DFT results

When Au on the Al site (Au_{Al}) in wurtzite AlN (charge -1, spin 1/2, about C3v symmetry, nucleus: Al with 4 N at 1.89 to 1.91 Å, 4.96 Å from the atom with the most spin) is calculated with DFT-HSE06 (remark: the isotropic part lacks core polarization), the smallest-magnitude principal value of the ²⁷Al hyperfine tensor is 10.0 MHz, the aluminum-27 A-tensor principal value ranked second by magnitude is 10.0 MHz and the principal ²⁷Al hyperfine coupling of largest magnitude is 14.5 MHz.